DFT results

At the GGA-PBEsol level, Pca2₁ Hf0.5Zr0.5O2 with 12.5% Ti on the cation sites (biaxially strained (-2%) (111) film, one Hf14Zr14Ti4O64 special quasi-random supercell, monodomain state, direction 1 the long axis and direction 3 the polar axis, with P measured from fluorite) (remark: not checked against measurements) shows a piezoelectric stress coefficient e33 of -1.92 C/m², a piezoelectric stress coefficient e31 of -1.76 C/m², a piezoelectric stress coefficient e32 of -1.98 C/m², a piezoelectric stress coefficient e15 of -0.31 C/m² and a piezoelectric stress coefficient e24 of 0.91 C/m².
According to r²SCAN+rVV10, the polar Pca2₁ phase of HfO2 with 6.25 cat.% Tm and compensating vacancies on 1.56% of O sites (0 GPa, Hf30Tm2O63 quasirandom supercell, single configuration, single domain, 1-axis on the long axis, 3-axis on the polarization vector as defined from cubic fluorite) (remark: not checked against measurements) has a piezoelectric stress coefficient e33 of -1.31 C/m², a piezoelectric stress coefficient e31 of -1.32 C/m², a piezoelectric stress coefficient e32 of -1.37 C/m², a piezoelectric stress coefficient e15 of -0.18 C/m² and a piezoelectric stress coefficient e24 of 0.61 C/m².
At the r²SCAN level, polar o-ZrO2 co-doped with cation-site Sc (6.25%) and anion-site Cl (3.12%) (0 GPa, Zr30Sc2O62Cl2 quasirandom supercell, single configuration, single domain, 1-axis on the long axis, 3-axis on the polarization vector as defined from cubic fluorite) (remark: not checked against measurements) shows a piezoelectric stress coefficient e33 of -1.78 C/m², a piezoelectric stress coefficient e31 of -2.25 C/m², a piezoelectric stress coefficient e32 of -2.06 C/m², a piezoelectric stress coefficient e15 of -0.39 C/m² and a piezoelectric stress coefficient e24 of 0.64 C/m².
At the r²SCAN+rVV10 level, w-Zn0.67Mg0.33O with 8.33% Sc and 4.17% compensating vacancies on the cation sublattice (zero stress, single Zn26Mg16Sc4O48 SQS, monodomain state) (remark: not checked against measurements; functionals disagree widely) shows a piezoelectric stress coefficient e33 of 2.55 C/m².
According to GGA-PBEsol, charge-compensated Ga/Sc co-doped polar orthorhombic Hf0.5Zr0.5O2 (Pca2_1) with Ga on 3.12% and Sc on 3.12% of cation sites and vacancies on 1.56% of O sites (0 GPa, Hf15Zr15GaScO63 quasirandom supercell, single configuration, single domain, 1-axis on the long axis, 3-axis on the polarization vector as defined from cubic fluorite) (remark: not checked against measurements) has a piezoelectric stress coefficient e33 of -1.22 C/m², a piezoelectric stress coefficient e31 of -1.35 C/m², a piezoelectric stress coefficient e32 of -1.42 C/m², a piezoelectric stress coefficient e15 of -0.21 C/m² and a piezoelectric stress coefficient e24 of 0.75 C/m².
According to HSE06, w-Zn0.67Mg0.33O with 4.17% La and 2.08% compensating vacancies on the cation sublattice (zero stress, single Zn29Mg16La2O48 SQS, monodomain state) (remark: not checked against measurements) has a piezoelectric stress coefficient e33 of 1.45 C/m², a piezoelectric stress coefficient e31 of -0.44 C/m², a piezoelectric stress coefficient e15 of -0.37 C/m² and a piezoelectric stress constant e31,f of a clamped thin film of -1.20 C/m².
According to r²SCAN+rVV10, wurtzite GaN with Sr on 25% of the cation sites and Ti on 25% of the cation sites (stress-free, one quasi-random Ga24Sr12Ti12N48 cell, single domain) (remark: not checked against measurements) has a piezoelectric stress coefficient e33 of 1.17 C/m², a piezoelectric stress coefficient e31 of -0.34 C/m², a piezoelectric stress coefficient e15 of -0.27 C/m² and a piezoelectric stress constant e31,f of a clamped thin film of -0.91 C/m².
According to r²SCAN+rVV10, polar orthorhombic HfO2 (space group Pca2_1) with compensating V_O on 3.12% of O sites and La on 12.5% of cation sites, the dopants filling adjacent cation planes normal to the b axis in turn (fully relaxed (zero stress), Hf28La4O62 supercell, single ferroelectric domain, Voigt axes 1 ∥ long lattice vector and 3 ∥ P counted from fluorite) (remark: not checked against measurements) has a piezoelectric stress coefficient e33 of -1.53 C/m², a piezoelectric stress coefficient e31 of -1.39 C/m², a piezoelectric stress coefficient e32 of -1.59 C/m², a piezoelectric stress coefficient e15 of -0.18 C/m² and a piezoelectric stress coefficient e24 of 0.43 C/m².